Calculated properties

HSE06 hybrid DFT run on NaBaSc(BO3)2 (#148) finished: calculated VBM–CBM gap = 5.8 eV
HSE06 hybrid DFT run on Mg3IrIn3Ge2 (P-62m) finished: calculated VBM–CBM gap = 0.0 eV